Computed values

formula & functional & remark & result \\
\hline
individual Fe atom on the (111) surface of Cu & transition-state theory on RPBE with r2SCAN+rVV10's prefactor & the same calculation in r2SCAN+rVV10 missed its lab check on barriers; only a scale, as the barrier is under 3 kT & jump rate per path along the easiest diffusion direction at 25 °C 3.1e+11 s⁻¹; jump rate per path along the easiest diffusion direction at 100 °C 4.6e+11 s⁻¹; jump rate per path along the easiest diffusion direction at 250 °C 7.1e+11 s⁻¹; jump rate per path along the easiest diffusion direction at 400 °C 9.1e+11 s⁻¹ \\
a single Cu adatom on Ru(0001) with Ir in a quarter of its top layer & transition-state theory on r2SCAN+rVV10 & not checked against measurements; the added element's arrangement is assumed; only a scale, as the barrier is under 3 kT & jump rate per path along the easiest diffusion direction at 400 °C 1.2e+11 s⁻¹ \\
single adatom of Cu on Mo(110) with one quarter of its top-layer sites taken by Mn & transition-state theory on r2SCAN+rVV10 with PBEsol's prefactor & not checked against measurements; the added element's arrangement is assumed & jump rate per path along the easiest diffusion direction at 25 °C 1.2e+06 s⁻¹; jump rate per path along the easiest diffusion direction at 100 °C 2.1e+07 s⁻¹; jump rate per path along the easiest diffusion direction at 250 °C 5.7e+08 s⁻¹; jump rate per path along the easiest diffusion direction at 400 °C 3.5e+09 s⁻¹ \\